Simulation summary

According to r²SCAN, hexagonal ReTc₂C in P6̄m2, No. 187 has a net spin moment of 0.00 μB/atom.
At the r2SCAN+rVV10 level, rhombohedral CsAu(CN)₂ in R3̄m, No. 166 shows a net spin moment of 0.00 μB/atom.
According to GGA-PBE, cubic LiTi₃N in Pm3̄m, No. 221 has a net spin moment of 0.00 μB/atom.
According to GGA-PBEsol, tetragonal Sc₂MgGe₂ in P4/mbm, No. 127 has a net spin moment of 0.00 μB/atom.
At the HSE level, trigonal BiGeSbO₆ in P312, No. 149 shows a net spin moment of 0.00 μB/atom.
According to r²SCAN, BaMnO2 in I-42d has a net spin moment of 0.00 μB/atom.
At the r2SCAN+rVV10 level, monoclinic La₆Hg₃Sb₈ in C2, No. 5 shows a net spin moment of 0.00 μB/atom.
According to r²SCAN, trigonal YCuZnAs₂ in P3m1, No. 156 has a net spin moment of 0.00 μB/atom.
At the r²SCAN level, cubic Cu₂TiSn in Fm3̄m, No. 225 shows a net spin moment of 0.00 μB/atom.
At the HSEsol level, CaAl2Te4 in I-4 shows a net spin moment of 0.00 μB/atom.
According to r²SCAN, NbNiAl in F-43m has a net spin moment of 0.00 μB/atom.
According to r2SCAN+rVV10, trigonal Bi₂GaTe₃Cl₃ in P31m, No. 157 has a net spin moment of 0.00 μB/atom.
According to r²SCAN, tetragonal BaLaH₅ in I4₁md, No. 109 has a net spin moment of 0.00 μB/atom.
At the r²SCAN level, hexagonal Ag₂TaNbS₄ in P6̄m2, No. 187 shows a net spin moment of 0.00 μB/atom.
At the r²SCAN level, cubic TiTc₂Mn in Fm3̄m, No. 225 shows a net spin moment of 0.00 μB/atom.
According to r2SCAN+U, CoSiF6 in P312 has a net spin moment of 0.00 μB/atom.
At the r2SCAN+rVV10 level, trigonal KTaCl₆ in P312, No. 149 shows a net spin moment of 0.00 μB/atom.
According to GGA-PBE, KH2PO4 in Fdd2 has a net spin moment of 0.00 μB/atom.
According to GGA-PBEsol, orthorhombic KRh(CN)₂ in Amm2, No. 38 has a net spin moment of 0.00 μB/atom.
At the HSEsol level, BaSrO2 in P63/mmc shows a net spin moment of 0.00 μB/atom.
According to r2SCAN+rVV10, NaAuF2 in R-3m has a net spin moment of 0.00 μB/atom.
According to GGA-PBE, RbLiBe2Cl6 in C2/c has a net spin moment of 0.00 μB/atom.
According to r2SCAN+U, triclinic V₂O₃ in P1̄, No. 2 has a net spin moment of 0.00 μB/atom.
At the r²SCAN level, hexagonal LaRuCuGa₃ in P6̄m2, No. 187 shows a net spin moment of 0.00 μB/atom.
At the r2SCAN+rVV10 level, monoclinic CaPbP₂Se₆ in P2₁, No. 4 shows a net spin moment of 0.00 μB/atom.
According to r2SCAN+U, trigonal Cr₂CCl₂ in P3̄m1, No. 164 has a net spin moment of 0.00 μB/atom.
At the HSE level, orthorhombic ZnSO₄ in C222₁, No. 20 shows a net spin moment of 0.00 μB/atom.
According to r2SCAN+rVV10, Fe2O2BrF in P21/m has a net spin moment of 0.00 μB/atom.
According to r2SCAN+rVV10, hexagonal CsSrBi in P6̄2m, No. 189 has a net spin moment of 0.00 μB/atom.
At the r2SCAN+U level, monoclinic Au₂V₂F₁₅ in C2/m, No. 12 (remark: the magnetic order is undecided) shows a net spin moment of 0.05 μB/atom.
At the r²SCAN level, tetragonal SrCoO₂ in I4̄2d, No. 122 shows a net spin moment of 0.00 μB/atom.
At the r2SCAN+rVV10 level, Cs2CuAuS2 in C2/m shows a net spin moment of 0.00 μB/atom.